Computed values

When thermal ALD of Ni2Si on Ni-terminated δ-Ni2Si(100) (axes b < a < c) from Ni(dmap)2, then Si2Cl6, then H2 (doses: 10 Pa for 2 s then 100 Pa for 10 s then 100 Pa for 10 s, with 5 s purges, dmap: 1-dimethylamino-2-propoxide) is calculated with a mean-field microkinetic model on rev-vdW-DF2 (worse than guessing on published processes) (remark: this model missed its lab check; growth from the precursor alone may be false; the model has no sink for the precursor's carbon, so any that stays limits growth; no sign that the precursor is stable; some by-products' volatility is assumed; rests on which adsorbates are assumed to crowd each other; the precursor may go on decomposing, so the real window may end far lower; the film may be impure; the window has gaps; a dose's limit may be the assumed depth at some temperatures), the highest temperature of the ALD window (scanned from 50 to 400 °C) is 400 °C.
We ran a mean-field microkinetic model on r2SCAN+rVV10//rev-vdW-DF2 (worse than guessing on published processes) on thermal IrAl ALD (substrate: Al/Ir-terminated IrAl(110), pulse sequence: Ir(CH2CHCH2)(CO)3, Al(N(CH3)2)3, H2) (doses: 10 Pa for 2 s then 100 Pa for 10 s then 100 Pa for 10 s, with 5 s purges) (remark: this model missed its lab check; growth from the precursor alone may be false; the model has no sink for the precursor's carbon, so any that stays limits growth; no sign that the precursor is stable) and found that its highest temperature of the ALD window (scanned from 50 to 400 °C) is 400 °C.
We ran a mean-field microkinetic model on r2SCAN+rVV10//rev-vdW-DF2 (worse than guessing on published processes) on the Ru(TMM)(CO)3/O3/H2 ABC-type thermal ALD process for Ru on Ru(0001) (doses: 10 Pa for 2 s then 100 Pa for 10 s then 100 Pa for 10 s, with 5 s purges, tmm: trimethylenemethane) (remark: this model missed its lab check; the model has no sink for the precursor's carbon, so any that stays limits growth; no sign that the precursor is stable) and found that its highest temperature of the ALD window (scanned from 50 to 400 °C) is 400 °C.
We ran a mean-field microkinetic model on rev-vdW-DF2 (worse than guessing on published processes) on thermal ALD of Rh on Rh(111) using Rh(hfac)(CO)2 followed by O2 (doses: 10 Pa for 2 s then 100 Pa for 10 s, with 5 s purges, hfac: hexafluoroacetylacetonate) (remark: this model missed its lab check; the model has no sink for the precursor's carbon, so any that stays limits growth; no sign that the precursor is stable; rests on which adsorbates are assumed to crowd each other; the precursor may go on decomposing, so the real window may end far lower; the film may be impure) and found that its highest temperature of the ALD window (scanned from 50 to 400 °C) is 400 °C.